Calculated properties

SrCu2O3 (Cmmm, #65), uniaxial [001] strain of +1.5%
functional: DFT-r2SCAN
density of electronic states g(E) within roughly 0.2 eV on either side of the Fermi level: 0.308 states/eV per atom
E(ε) − E(0): 0.745 meV/atom
longitudinal stress in uniaxial tension (+) or compression (−): 1.540 GPa

HgSnSTe (P21/m, #11)
functional: DFT-PBEsol
density of electronic states g(E) within roughly 0.2 eV on either side of the Fermi level: 0.284 states/eV per atom

Ni5Ge (C2/m, #12)
functional: BEEF-vdW
density of electronic states g(E) within roughly 0.2 eV on either side of the Fermi level: 1.244 states/eV per atom
spin polarization around the Fermi energy: -32.39 %
maximum spin magnetic moment on a single atom: 0.225 μB

CuAu-type NbIr
functional: DFT (LDA)
density of electronic states g(E) within roughly 0.2 eV on either side of the Fermi level: 0.822 states/eV per atom
mean Fermi speed: 6.152 10⁵ m/s

FeCoPb (P63/mmc, #194)
functional: TPSS
density of electronic states g(E) within roughly 0.2 eV on either side of the Fermi level: 1.006 states/eV per atom
spin polarization around the Fermi energy: -63.01 %
maximum spin magnetic moment on a single atom: 2.799 μB

CoIr4Zn (P4/mmm, #123), cell parameters taken from CoPt4Zn
functional: DFT-PBEsol
density of electronic states g(E) within roughly 0.2 eV on either side of the Fermi level: 1.032 states/eV per atom
spin polarization around the Fermi energy: -0.04 %
maximum spin magnetic moment on a single atom: 1.371 μB
element-resolved orbital moment for the most magnetic element: 0.093 μB

TiMoCN (R3m, #160), at 6 GPa
functional: DFT (LDA)
density of electronic states g(E) within roughly 0.2 eV on either side of the Fermi level: 0.382 states/eV per atom
mean Fermi speed: 5.467 10⁵ m/s

AlB2-type vanadium diboride, -1.6% (0001) biaxial strain
functional: DFT-PBEsol
density of electronic states g(E) within roughly 0.2 eV on either side of the Fermi level: 0.398 states/eV per atom
mean Fermi speed: 5.012 10⁵ m/s
E(ε) − E(0): 9.586 meV/atom
mean in-plane stress (negative in compression): -13.06 GPa